Within DD-RSH-CAM, copper at a substitutional site (Cu_Ge) in germanium-I is found to have a Cu–Ge nearest-neighbour bond length for charge 0 of 2.33 Å and a distance of the Cu atom from the lattice site, charge 0 of 0.03 Å.